Simulation summary

| Compound | Space group | System | Theory | Remark | ΔE_sub [eV] |
|---|---|---|---|---|---|
| ordered Mg₀.₁₂₅Cd₀.₃₇₅Hg₀.₅Te | Pm | Bi at the Hg position (site 1 of 4), 1 in 8 | BEEF-vdW | doubtful: it includes the strain energy of another functional's geometry | 0.61 |